Computed values

compound & system & functional & remark & mean ICOHP in the starting surface of the nitrogen–gallium back bonds that remain intact, surface N subsequently bonded to 1 added H [eV] & mean ICOHP of the intact N–Ga back bonds after modification, for surface N bonded to 1 added H [eV] \\
\hline
GaN(10$\bar{1}$0) with 4.1 × 10¹⁴ HF cm⁻² adsorbed, terminated by one F on each top Ga and one H on each top N & cell area 0.99 nm² & r2SCAN+rVV10 & a rebuilt layer, which a real surface needn't reach; from a provisional projection & -5.73 & -5.57 \\